Computed values

Crystal; Symmetry; System; Theory; Remark; Result
cubic BaO; No. 221; on the lattice of SrO; GGA-PBEsol; -; reciprocal of the direction-averaged inverse hole effective mass 0.747 m_0
tetragonal ZnSnO3; No. 140; -; GGA-PBEsol; doubtful; reciprocal of the direction-averaged inverse hole effective mass 1.853 m_0
Rb2NiBrCl2I; Amm2; -; HSE06; -; mean atomic volume 37 A^3/atom
orthorhombic Al3B4N5As2; No. 44; -; r²SCAN; -; calculated band gap 0.0 eV